* BiKF6 [Ia-3], rubidium on the potassium site, sublattice concentration 1/4: PBE0@PBE calculated energy separation between the highest filled and lowest empty states 5.799 eV
* SnSi5Ge6 [Pm], neutral oxygen in an interstitial position, 24-atom supercell: DFT (PBE) calculated energy separation between the highest filled and lowest empty states 0.028 eV
* SnGe5Se6 [Pm], neutral selenium interstitial, 24-atom supercell: DFT-LDA calculated energy separation between the highest filled and lowest empty states 0.118 eV
* In2PAs [R3m], neutral As-on-In antisite (next to 4 As), 32-atom cell: DFT (PBEsol) calculated energy separation between the highest filled and lowest empty states 0.000 eV
* Hg5Se2Te3 [Cm], Cd substituting for Hg (site 5 of 5), 1 in 15: DFT (PBE) calculated energy separation between the highest filled and lowest empty states 0.000 eV
* Ta2O5 [Cmmm], nitrogen on the oxygen site (site 1 of 3), sublattice concentration 1/20: HSEsol calculated energy separation between the highest filled and lowest empty states 2.099 eV, total spin moment per cell 1 μB, maximum site-projected spin moment 0.634 μB
* GeSb2Se4 [R3m], neutral selenium vacancy (site 1 of 4), 28-atom supercell: DFT (PBEsol) calculated energy separation between the highest filled and lowest empty states 0.000 eV
* Ge3Si [P3m1]: rVV10 calculated energy separation between the highest filled and lowest empty states 0.084 eV